Computed values

A recoiling S atom in WS2 (2H polytype, bonded to 3 W, 150-atom cell at 0 K, at r2SCAN+rVV10's lattice, kicked about 3° off [0001], 47° from pointing at a bonded neighbour, on a line that passes 0.2 Å from the S atom 3.1 Å ahead) was studied in r²SCAN molecular dynamics, where its peak displacement of the struck atom (6.91 eV recoil) equals 0.81 Å, its peak displacement of the struck atom (11.9 eV recoil) equals 1.07 Å, its peak displacement of the struck atom (20.6 eV recoil) equals 2.04 Å, its peak displacement of the struck atom (24.8 eV recoil) equals 3.26 Å, its peak displacement of the struck atom (29.7 eV recoil) equals 3.63 Å and its peak displacement of the struck atom (32.6 eV recoil) equals 3.74 Å.